DFT results

We ran vdW-DF on rhombohedral Sr₂AuO₂I in R3̄m and found that its lowest optical phonon at the zone centre (negative if imaginary) is 50.65 cm⁻¹.

When orthorhombic IrRh₂Co₂Pt₃ in Fmmm is calculated with PBEsol, the volume is 14 Å³ per atom.